Calculated properties

HSE06 predicts that the ScIrGa(100) surface [Pnma, no. 62] (12.6-Å-thick slab) (remark: doubtful: it includes the strain energy of another functional's geometry) has a surface energy of 1.6 J/m².
r²SCAN+SOC predicts that the YMoN₃(100) surface [Ama2, no. 40] (3.7-Å-thick slab) (remark: doubtful: it includes the strain energy of another functional's geometry) has a surface energy of 1.2 J/m².
LDA gives the BaPd₂Au(101̄0) surface [R3̄m, no. 166] (8.0-Å-thick slab) a surface energy of 1.4 J/m².
HSE06 gives the (100) surface of Ag4Cu [P4/nmm] (4.3 Å film) (remark: doubtful: it includes the strain energy of another functional's geometry) a surface energy of 1.0 J/m².
HSE06 predicts that the (10-10) surface of CaZnSn [P63mc] (8.0 Å film) (remark: doubtful: it includes the strain energy of another functional's geometry) has a surface energy of 1.2 J/m².
r2SCAN gives the ordered Mg₀.₂Cd₀.₂Hg₀.₆Te(010) surface [Imm2, no. 44] (9.2-Å-thick slab) a surface energy of 0.2 J/m².
HISS gives the TiCo(100) surface [Pnma, no. 62] (10.4-Å-thick slab) (remark: doubtful: it includes the strain energy of another functional's geometry) a surface energy of 2.6 J/m².
r²SCAN+D3(BJ) predicts that the NbVB(001) surface [I4/mmm, no. 139] (13.0-Å-thick slab) has a surface energy of 3.7 J/m².
HSE06 gives the FeCo₂Pt(100) surface [I4̄m2, no. 119] (7.2-Å-thick slab) (remark: doubtful: it includes the strain energy of another functional's geometry) a surface energy of 1.6 J/m².
r2SCAN predicts that the (10-10) surface of NbW2 [P-3m1] (11.7 Å film) has a surface energy of 3.5 J/m².
HSE06 predicts that the (11-20) surface of Sr2CuSi [R3m] (10.4 Å film) (remark: doubtful: it includes the strain energy of another functional's geometry) has a surface energy of 0.7 J/m².
HSE06 predicts that the ordered Cd₀.₂₅Zn₀.₇₅Se₀.₇₅Te₀.₂₅(112̄0) surface [P3m1, no. 156] (10.3-Å-thick slab) has a surface energy of 0.2 J/m².
r2SCAN predicts that the (100) surface of GaAlSb2 [Pmn21] (4.3 Å film) has a surface energy of 0.5 J/m².
HSE06 gives the Zr₂CoS₄(010) surface [Cm, no. 8] (3.6-Å-thick slab) (remark: doubtful: it includes the strain energy of another functional's geometry) a surface energy of 0.6 J/m².
r2SCAN predicts that the (010) surface of SrCa5Se6 [C2/m] (6.3 Å film) has a surface energy of 1.0 J/m².
HSE06 predicts that the GdPd₂Si(100) surface [Pnma, no. 62] (11.0-Å-thick slab) (remark: doubtful: it includes the strain energy of another functional's geometry) has a surface energy of 1.6 J/m².
HSE06 gives the Hf₂ZrNbN₄(112̄0) surface [P6̄m2, no. 187] (6.2-Å-thick slab) (remark: doubtful: it includes the strain energy of another functional's geometry) a surface energy of 2.4 J/m².
r2SCAN gives the Mg₄RhAu₂Ag(112̄0) surface [R3̄m, no. 166] (4.5-Å-thick slab) a surface energy of 1.0 J/m².
HSE06 gives the HfAgZn(101̄0) surface [P6̄2m, no. 189] (6.7-Å-thick slab) (remark: doubtful: it includes the strain energy of another functional's geometry) a surface energy of 1.6 J/m².
r2SCAN predicts that the Hf₂PtSi₂(100) surface [P4/mbm, no. 127] (6.3-Å-thick slab) has a surface energy of 1.9 J/m².
r2SCAN predicts that the In₂S₂Se(001) surface [C2/c, no. 15] (6.0-Å-thick slab) has a surface energy of 0.3 J/m².
PBEsol predicts that the Cu₅P₂(010) surface [Ibam, no. 72] (11.1-Å-thick slab) has a surface energy of 1.1 J/m².
HSE06 predicts that the (10-10) surface of YSc3Ni4 [R-3m] (6.4 Å film) (remark: doubtful: it includes the strain energy of another functional's geometry) has a surface energy of 1.5 J/m².
LAK gives the (11-20) surface of InAlPSb [P3m1] (6.4 Å film) (remark: doubtful: it includes the strain energy of another functional's geometry) a surface energy of 0.6 J/m².
MACE-MPA-0 (machine-learned potential) gives the TlAuI₆(010) surface [C2/m, no. 12] (11.2-Å-thick slab) a surface energy of 0.1 J/m².
r2SCAN gives the Pd₅Se(010) surface [C2/m, no. 12] (8.7-Å-thick slab) a surface energy of 1.1 J/m².
MACE-MPA-0+D3(BJ) (machine-learned potential) gives the InSnI₃(110) surface [C2/m, no. 12] (8.6-Å-thick slab) a surface energy of 0.2 J/m².
r²SCAN+rVV10 gives the Cu₅Al₄(110) surface [I4/mmm, no. 139] (16.7-Å-thick slab) a surface energy of 1.7 J/m².
r²SCAN+rVV10 gives the Ca₂Ni₂Zn(100) surface [Immm, no. 71] (8.2-Å-thick slab) a surface energy of 1.2 J/m².
PET-OMAD-S (machine-learned potential) gives the Mg₂PtPd₃(010) surface [Cmmm, no. 65] (12.1-Å-thick slab) a surface energy of 1.4 J/m².
PBEsol gives the HfRhGe(101̄0) surface [P6̄2m, no. 189] (11.3-Å-thick slab) a surface energy of 2.5 J/m².
HSE06 predicts that the (100) surface of YRh2GaSi [P4/nmm] (6.1 Å film) (remark: doubtful: it includes the strain energy of another functional's geometry) has a surface energy of 1.6 J/m².